Computed values

We ran GGA-PBEsol on LuCuAuIn (F$\bar{4}$3m) and found that its E$_{mix}$ (ref. LuAu$_2$In and LuCu$_2$In, both Fm$\bar{3}$m) is 11.22 meV per atom, its Hill-averaged Poisson ratio is 0.372, its longitudinal wave velocity of the polycrystalline aggregate is 3.471 km/s, its transverse elastic wave velocity in the polycrystal is 1.567 km/s and its Debye temperature from elastic constants is 199.4 K.